DFT results

An O atom (bonded to 2 In, 1 Ga and 1 Zn; 2.66 Å from the defect) at an O vacancy (charge 0; the missing O was bonded to 1 In, 1 Ga and 2 Zn; nearest metals In at 1.9 Å, Zn at 2.0 Å, Zn at 2.2 Å, Ga at 2.3 Å and Zn at 3.6 Å) in low-density amorphous InGaZnO₄ (5.53 g/cm³) was studied in HSE06 on r²SCAN geometries (remark: such values missed their lab check; a learned potential made the glass), where its electric quadrupole coupling constant C_Q of the O-17 nucleus equals 3.97 MHz.